DFT results

| formula | case | method | proportion of Nb 4d character in the extra electron's orbital in the optimised anion structure [%] | proportion of Cl 3p character in the extra electron's orbital in the optimised anion structure [%] | proportion of the added electron's orbital lying outside the occupied shells of the free atoms at the optimized anion geometry [%] | root-mean-square radius of the excess electron's orbital at the optimized anion geometry [angstrom] |
|---|---|---|---|---|---|---|
| gaseous NbCl5(OMe2) | name: pentachloro(dimethyl ether)niobium | ωB97M-V//ωB97X-D3(BJ) | 68 | 26 | 6 | 1.6 |